We ran r2SCAN on Al3Zr5 [I4/mcm, tetragonal] and found that its plasma frequency anisotropy ω_p,mid/ω_p,max along the principal axes is 0.54, its fraction of incident solar radiation absorbed by a flat surface is 43 %, its light transmittance τ_v of a layer of thickness 10 nm under daylight illumination is 23 %, its negative of the ratio of the real to the imaginary part of the permittivity at 250 nm is 0.0177, its optical reflectance for 250 nm light is 35 % and its polarised reflectance contrast ΔR at 250 nm is 5 points.

We ran r2SCAN on Ta3Si2 [P4/mbm] and found that its plasma frequency anisotropy ω_p,mid/ω_p,max along the principal axes is 1, its fraction of incident solar radiation absorbed by a flat surface is 42 %, its negative of the ratio of the real to the imaginary part of the permittivity at 1550 nm is 0.33, its optical reflectance for 1550 nm light is 73 % and its polarised reflectance contrast ΔR at 1550 nm is 7 points.

We ran r2SCAN on Al4FeMn [P4/mmm, tetragonal] and found that its plasma frequency anisotropy ω_p,mid/ω_p,max along the principal axes is 1, its fraction of incident solar radiation absorbed by a flat surface is 48 %, its negative of the ratio of the real to the imaginary part of the permittivity at 1064 nm is 0.00, its optical reflectance for 1064 nm light is 53 % and its polarised reflectance contrast ΔR at 1064 nm is 6 points.

When lacunar spinel Ta4GaSe8 is calculated with r2SCAN, the plasma frequency anisotropy ω_p,mid/ω_p,max along the principal axes is 1, the fraction of incident solar radiation absorbed by a flat surface is 67 %, the light transmittance τ_v of a layer of thickness 10 nm under daylight illumination is 44 %, the negative of the ratio of the real to the imaginary part of the permittivity at 633 nm is 0.00, the optical reflectance for 633 nm light is 36 % and the polarised reflectance contrast ΔR at 633 nm is 0 points.

When Au3Ca5 [I4/mcm, tetragonal] is calculated with r2SCAN+rVV10, the plasma frequency anisotropy ω_p,mid/ω_p,max along the principal axes is 1, the fraction of incident solar radiation absorbed by a flat surface is 31 %, the light transmittance τ_v of a layer of thickness 10 nm under daylight illumination is 43 %, the negative of the ratio of the real to the imaginary part of the permittivity at 1550 nm is 0.41, the optical reflectance for 1550 nm light is 72 % and the polarised reflectance contrast ΔR at 1550 nm is 5 points.

We ran r2SCAN on Sr7In3N2 [Cmmm] and found that its plasma frequency anisotropy ω_p,mid/ω_p,max along the principal axes is 0.77, its fraction of incident solar radiation absorbed by a flat surface is 60 %, its light transmittance τ_v of a layer of thickness 200 nm under daylight illumination is 0.00 %, its negative of the ratio of the real to the imaginary part of the permittivity at 555 nm is 0.00, its optical reflectance for 555 nm light is 42 % and its polarised reflectance contrast ΔR at 555 nm is 23 points.

We ran r2SCAN+rVV10 on Pd3Ag5 [R-3m] and found that its plasma frequency anisotropy ω_p,mid/ω_p,max along the principal axes is 0.96, its fraction of incident solar radiation absorbed by a flat surface is 33 %, its light transmittance τ_v of a layer of thickness 10 nm under daylight illumination is 30 %, its negative of the ratio of the real to the imaginary part of the permittivity at 633 nm is 0.46, its optical reflectance for 633 nm light is 61 % and its polarised reflectance contrast ΔR at 633 nm is 2 points.

We ran r2SCAN on ZrMoAl [Amm2] and found that its plasma frequency anisotropy ω_p,mid/ω_p,max along the principal axes is 0.99, its fraction of incident solar radiation absorbed by a flat surface is 38 %, its light transmittance τ_v of a layer of thickness 10 nm under daylight illumination is 19 %, its negative of the ratio of the real to the imaginary part of the permittivity at 633 nm is 0.14, its optical reflectance for 633 nm light is 61 % and its polarised reflectance contrast ΔR at 633 nm is 3 points.

We ran r2SCAN on Ir5Mn [P2/m, monoclinic] and found that its plasma frequency anisotropy ω_p,mid/ω_p,max along the principal axes is 0.92, its fraction of incident solar radiation absorbed by a flat surface is 24 %, its light transmittance τ_v of a layer of thickness 10 nm under daylight illumination is 10 %, its negative of the ratio of the real to the imaginary part of the permittivity at 633 nm is 0.51, its optical reflectance for 633 nm light is 73 % and its polarised reflectance contrast ΔR at 633 nm is 2 points.

We ran r2SCAN on W2P3 [C2/m, monoclinic] and found that its plasma frequency anisotropy ω_p,mid/ω_p,max along the principal axes is 0.61, its fraction of incident solar radiation absorbed by a flat surface is 52 %, its light transmittance τ_v of a layer of thickness 200 nm under daylight illumination is 0.00 %, its negative of the ratio of the real to the imaginary part of the permittivity at 555 nm is 0.00, its optical reflectance for 555 nm light is 44 % and its polarised reflectance contrast ΔR at 555 nm is 1 points.

When ordered VW0.5Mo0.5 [F-43m, cubic] is calculated with r2SCAN, the plasma frequency anisotropy ω_p,mid/ω_p,max along the principal axes is 1, the fraction of incident solar radiation absorbed by a flat surface is 35 %, the light transmittance τ_v of a layer of thickness 200 nm under daylight illumination is 0.00 %, the negative of the ratio of the real to the imaginary part of the permittivity at 555 nm is 0.00, the optical reflectance for 555 nm light is 58 % and the polarised reflectance contrast ΔR at 555 nm is 0 points.

We ran r2SCAN on AlNb3C2 [P63/mmc, hexagonal] and found that its plasma frequency anisotropy ω_p,mid/ω_p,max along the principal axes is 1, its fraction of incident solar radiation absorbed by a flat surface is 44 %, its light transmittance τ_v of a layer of thickness 10 nm under daylight illumination is 17 %, its negative of the ratio of the real to the imaginary part of the permittivity at 633 nm is 0.00, its optical reflectance for 633 nm light is 62 % and its polarised reflectance contrast ΔR at 633 nm is 9 points.

We ran r2SCAN on PdMgTb [P-62m, hexagonal] and found that its plasma frequency anisotropy ω_p,mid/ω_p,max along the principal axes is 0.69, its fraction of incident solar radiation absorbed by a flat surface is 35 %, its light transmittance τ_v of a layer of thickness 10 nm under daylight illumination is 33 %, its negative of the ratio of the real to the imaginary part of the permittivity at 633 nm is 0.54, its optical reflectance for 633 nm light is 63 % and its polarised reflectance contrast ΔR at 633 nm is 1 points.

When Zr8C4N3 [P4332, cubic] is calculated with r2SCAN+rVV10, the plasma frequency anisotropy ω_p,mid/ω_p,max along the principal axes is 1, the fraction of incident solar radiation absorbed by a flat surface is 45 %, the light transmittance τ_v of a layer of thickness 10 nm under daylight illumination is 47 %, the negative of the ratio of the real to the imaginary part of the permittivity at 1064 nm is 0.39, the optical reflectance for 1064 nm light is 68 % and the polarised reflectance contrast ΔR at 1064 nm is 0 points.

We ran r2SCAN on Cr3Si-type triniobium aluminide and found that its plasma frequency anisotropy ω_p,mid/ω_p,max along the principal axes is 1, its fraction of incident solar radiation absorbed by a flat surface is 36 %, its light transmittance τ_v of a layer of thickness 10 nm under daylight illumination is 18 %, its negative of the ratio of the real to the imaginary part of the permittivity at 633 nm is 0.10, its optical reflectance for 633 nm light is 61 % and its polarised reflectance contrast ΔR at 633 nm is 0 points.

When Ti3SiN2 [P63/mmc, hexagonal] is calculated with r2SCAN, the plasma frequency anisotropy ω_p,mid/ω_p,max along the principal axes is 1, the fraction of incident solar radiation absorbed by a flat surface is 35 %, the light transmittance τ_v of a layer of thickness 10 nm under daylight illumination is 24 %, the negative of the ratio of the real to the imaginary part of the permittivity at 532 nm is 0.45, the optical reflectance for 532 nm light is 60 % and the polarised reflectance contrast ΔR at 532 nm is 7 points.